Simulation summary

[r2SCAN+rVV10] Ni(001) on Ta-ended TaN(0001) (ε-TaN structure): work of separation = 5.65 J/m², work of adhesion (at most twice the metal's surface energy) = 5.65 J/m², contact angle = 20.1 degrees, spacing = 1.82 Å
[r2SCAN+rVV10 with HSE06 band edges] TiN(001)/orthorhombic perovskite-structured LaScO3(100): electron barrier = 1.64 eV
[r2SCAN+rVV10] Fm-3m Au(111)/Fd-3m MgCu2(111) interface: work of separation = 3.08 J/m², shortest distance across = 2.67 Å, contact potential = 0.854 eV
[r2SCAN+rVV10] P-3m1 TiTe2(0001)/C2/c LaNbO4(110) interface (remark: this method failed a lab check: work of separation): work of separation = 0.377 J/m²
[r2SCAN+rVV10 with HSE06 band edges] film of I41/amd YSi2(001) on I-4 ZnAl2Se4(001), lattice match 2 (remark: this method failed a lab check: a barrier's change between two metals on one substrate): electron barrier = 1.73 eV, hole barrier = 1.50 eV
[r²SCAN] TbMnSi2 (Cmcm): shear modulus = 81 GPa, Young's modulus = 199 GPa
[r2SCAN+rVV10 with HSE06 band edges] film of P63/mmc Sr(10-10) on F-43m CdS(111)A (remark: this method failed a lab check: a barrier's change between two metals on one substrate): electron barrier = 0.429 eV, hole barrier = 1.68 eV
[r²SCAN] Pt/Si(001) interface: interface energy = -4.23 J/m²
[r2SCAN+rVV10] P63mc CdSe(11-20)/R-3m RbLuO2(10-14) interface: work of separation = 0.573 J/m², shortest distance across = 2.20 Å, interface dipole = 1.77 eV
[r2SCAN+rVV10] R-3m RbTbSe2(0001)/I4/mmm Ba2ZrS4(001) interface: work of separation = 0.248 J/m², shortest distance across = 3.35 Å, interface dipole = -1.69 eV
[r2SCAN+rVV10] P21/m ZrTe3(001)/P63/mmc BaAgP(10-10) interface: shortest distance across = 2.84 Å, interface dipole = 1.18 eV
[r2SCAN+rVV10 with HSE06 band edges] film of Pm-3m ScAl3(111) on R-3 MgTiO3(0001) (remark: this method failed a lab check: a barrier's change between two metals on one substrate): electron barrier = 0.541 eV, hole barrier = 4.73 eV
[r2SCAN+rVV10] Pm-3m Ti3AlN(100) on P63/mmc C(0001): work of separation = 0.800 J/m², shortest distance across = 2.35 Å, contact potential = -0.276 eV
[r2SCAN+rVV10] Fm-3m SnTe(100)/Pnma GeS(100) interface: work of separation = 0.438 J/m², shortest distance across = 3.40 Å, interface dipole = -0.00458 eV
[r2SCAN+rVV10] Fm-3m BaTe(100)/I-42d CuInSe2(110) interface: work of separation = 0.436 J/m², shortest distance across = 2.65 Å, interface dipole = -1.13 eV
[r2SCAN+rVV10] I4/mmm Ca2ZnN2(001)/P21 HfZrO4(001) [ferroelectric hafnia (100)] interface: work of separation = 1.60 J/m², shortest distance across = 2.24 Å, interface dipole = -2.94 eV